La₂TiScO₆ (lanthanum titanium scandium oxide) (P4/mmm) by DFT (PBEsol) → formation energy -3.3 eV/atom